Task: estimate the r²SCAN+rVV10 result for CdAlSbS (R3m).
Answer: magnetic moment 0.00 μB/atom